At the TPSSh level, Ga<sub>2</sub>InNAsP [Pm] (ordered, space group Pm, 56% unlike pairs) (remark: doubtful: it includes the strain energy of another functional's geometry) shows an E − E(Pm order, 67% unlike pairs) of -1.398 meV atom⁻¹. According to HSE, GeBiSbSe<sub>4</sub> [Pm] (ordered, space group Pm, 56% unlike pairs) (remark: doubtful: it includes the strain energy of another functional's geometry) has an E − E(Pm order, 67% unlike pairs) of -3.694 meV atom⁻¹.